{"formula": "NaAu3GeTe4", "sg": "P-43m", "xc": "SevenNet-0 (machine-learned potential)", "formation energy [eV per atom]": -0.20}
{"formula": "LuSb2O4Cl", "sg": "P4/mmm", "xc": "DFT-PBEsol", "elastic constant C13 [GPa]": 36.73, "elastic constant C33 [GPa]": 105.9, "elastic constant C44 [GPa]": 30.47, "Poisson's ratio (Hill average)": 0.267, "longitudinal speed of sound in a polycrystal [km/s]": 4.638, "transverse speed of sound in a polycrystal [km/s]": 2.615}
{"formula": "NbOBrI2", "sg": "C2/m", "case": "at a pressure of 2 GPa", "xc": "HSE06+D3", "volume [Å³ per atom]": 27.2}
{"formula": "W2RuAl3", "sg": "R-3m", "xc": "DFT (LDA)", "density of states within about 0.2 eV of the Fermi level [states/eV per atom]": 0.517}
{"formula": "CsMnC3N3", "sg": "Fm-3m", "case": "-2.25% uniaxial deformation along [111], cell otherwise fixed", "xc": "WC", "density of states within about 0.4 eV of the Fermi level [states/eV per atom]": 0.223, "spin polarisation near the Fermi level [%]": -92.10, "largest spin moment on one atom [μB]": 1.395}
{"formula": "MnBi2AlO6", "sg": "R3", "xc": "DFT (r2SCAN)", "lowest optical phonon at the zone centre (negative if imaginary) [cm⁻¹]": -742.1}
{"formula": "InGa2BP4", "sg": "R3m", "xc": "GFN1-xTB (tight binding)", "shear modulus (Hill average) [GPa]": 33.76, "Young's modulus (Hill average) [GPa]": 89.31, "elastic constant C11 [GPa]": 119.8, "elastic constant C12 [GPa]": 65.22, "elastic constant C13 [GPa]": 53.75, "elastic constant C33 [GPa]": 177.1}
{"formula": "Ru5Pd2Si2Ge2", "sg": "P3m1", "xc": "PET-OMat-S (machine-learned potential)", "shear modulus (Hill average) [GPa]": 32.75, "Young's modulus (Hill average) [GPa]": 92.58, "elastic constant C11 [GPa]": 283.6, "elastic constant C12 [GPa]": 197.5, "elastic constant C13 [GPa]": 132.3, "elastic constant C33 [GPa]": 190.8}
{"formula": "Hf5S4", "sg": "I4/m", "xc": "vdW-DF2", "formation energy [eV per atom]": -1.07}
{"formula": "Nb3Co4Al", "sg": "P4/mmm", "xc": "MACE-MPA-0 (machine-learned potential)", "formation energy [eV per atom]": -0.25}
{"formula": "BP", "sg": "P63/mmc", "experiment": "BP (zincblende, F-43m): electron mass = 0.67 m_e (300 K)", "xc": "rev-vdW-DF2", "mean electron effective mass [electron masses]": 0.50}
{"formula": "InAl4As4Sb", "sg": "I-4m2", "case": "at 2 GPa", "xc": "DFT (r2SCAN)", "calculated band gap [eV]": 1.38}
{"formula": "Rh5Ni4", "sg": "C2/m", "xc": "PET-OMat-S (machine-learned potential)", "bulk modulus [GPa]": 213}
{"formula": "C20H17ClN2O4", "sg": "P1", "xc": "SCAN", "remark": "doubtful", "hole mass (harmonic mean over directions) [m_e]": 7.259}
{"formula": "Cs2MgSi", "sg": "Cmcm", "xc": "MACE-MPA-0 (machine-learned potential)", "shear modulus (Hill average) [GPa]": 7.65, "Young's modulus (Hill average) [GPa]": 19.38, "Poisson's ratio (Hill average)": 0.266, "longitudinal speed of sound in a polycrystal [km/s]": 2.786, "transverse speed of sound in a polycrystal [km/s]": 1.572, "elastic Debye temperature [K]": 149.0}
{"formula": "Sr3SnS", "sg": "Pm-3m", "xc": "hybrid DFT (HSE06)", "volume [Å³ per atom]": 35.8}